Calculated properties

Calculations on the C(As)-Be(Al) associate in zinc-blende AlAs with HSE06 (remark: Be_Al–C_As(0) may not be converged) yield a transition level above valence band (0/-1) of 0.11 eV and a transition level below conduction band (0/-1) of 1.98 eV.

With HSE06, we obtain for a random alloy of Ga1.917Ag0.083O3 (C2/m) a calculated band gap of 2.18 eV.

Calculations on the (0001) surface of SrZrAs2 (R-3m) (ending in half a plane of Sr over As) with r2SCAN+rVV10 yield a tensile surface stress averaged over directions of 0.3 N/m.

Calculations on a (001)-oriented AlV3O9 surface (No. 15) (half a layer of AlO termination above O, from the bulk band edges) with HSE06 yield an ionization potential of 9.06 eV.

Calculations on interstitial F next to interstitial O in diamond-cubic Ge (Fd-3m) with HSE06 yield a binding energy (positive if they attract) (Fermi level at the valence band's top) of 0.56 eV, a binding energy (positive if they attract) (Fermi level at mid-gap) of 0.43 eV, a binding energy (positive if they attract) (Fermi level at the conduction band's bottom) of 0.43 eV and a binding energy (positive if they attract) (between neutral defects) of 0.43 eV.

Calculations on In2AlP3 (No. 119) with r2SCAN yield an energy above hull of 15 meV/atom, a cohesive energy of 3.58 eV/atom and a density of 4.06 g/cm³.

Calculations on the (001) surface of Y2Cu(SO4)2(TeO3)2 (P-1) (ending in Y over O, from the bulk band edges) with HSE06 yield an electron affinity of 3.82 eV.

With r2SCAN with HSE06 band edges, we obtain for S(N) in Y2(CN2)3 (No. 12) (4i position, fractional coordinates 0.01, 0, 0.24) a transition level above valence band (+1/-1) of 2.37 eV and a transition level below conduction band (+1/-1) of 1.20 eV.

With r2SCAN, we obtain for a (110)-oriented W2FeB2 surface (No. 127) (B termination above W2B2) a work function of 5.05 eV.

Calculations on Li on Zn's site in ZnPtF6 (R-3) with DD-RSH-CAM (remark: further charges may be stable) yield a transition level above valence band (0/-1) of 2.12 eV and a transition level below conduction band (0/-1) of 5.37 eV.

Calculations on the H(i)-H(i) associate in baddeleyite (ZrO2) with PBE0 yield a transition level above valence band (+2/0) of 3.89 eV and a transition level above valence band (0/-2) of 4.86 eV.

Calculations on a (001)-oriented kyanite-type Al2GeO5 surface (2 O termination above Al, from the bulk band edges) with r2SCAN yield an ionization potential of 8.12 eV.